Simulation summary

When Pb2InI5 (I4/mcm) is calculated with HSE06 hybrid DFT, the calculated band gap is 2.41 eV.

We ran HSE06 hybrid DFT on RbBa4P3O (I4/mcm) and found that its calculated band gap is 1.82 eV.

We ran HSE06 hybrid DFT on copper diarsenate (C2/m) and found that its calculated band gap is 3.37 eV.

When NaRhBr4 (C2/m) is calculated with HSE06 hybrid DFT, the calculated band gap is 1.97 eV.

We ran HSE06 hybrid DFT on LiCa2HgF8 (P-1) and found that its calculated band gap is 1.83 eV.

When WMo2Te6 (P-6m2) is calculated with HSE06 hybrid DFT, the calculated band gap is 1.24 eV.

When AcGeF7 (P21/m) is calculated with r2SCAN meta-GGA, the calculated band gap is 7.37 eV.

We ran r2SCAN+rVV10 on NbOsTe4 (Pmn21) and found that its calculated band gap is 0.00 eV.